Computed values

the reaction CH3CH(CH)O* → CH3CHCH* + O* on Si/Ti-terminated C54-TiSi2(131) (axes a < b < c) by harmonic transition-state theory on r2SCAN+rVV10//rev-vdW-DF2 (remark: the same calculation in rev-vdW-DF2 missed its lab check on barriers) => 200 °C forward rate constant, log10(k/s⁻¹) 5.2, 300 °C forward rate constant, log10(k/s⁻¹) 6.6, 400 °C forward rate constant, log10(k/s⁻¹) 7.6, log10 of the reverse reaction rate per site in s⁻¹ at unit coverages and 300 °C -6.8
Si(100)-(2×1) passivated with one H per dimer atom (two per dimer), etch step Cl(g) → Cl (on its neighbour Si), with the surface's Si-Si parted (the first reaction of Cl• near the Si-Si back bond of (*Si)2(*SiH)SiCl), 1.18 nm² cell by r2SCAN+rVV10 (remark: its electronic state is in doubt; the etchant has already bound at the start; the saddle may be that of another motion; without the halogen atom's spin-orbit coupling) => zero-point energy correction to the transition-state energy, relative to the separated reactants 0.00 eV